Compound & Functional & E − E$_{initial}$ [eV] \\
\hline
Si: silicon with 1 Pt and 3 H added, in charge state +1, structure 6b11bf & PBEsol & -0.54 \\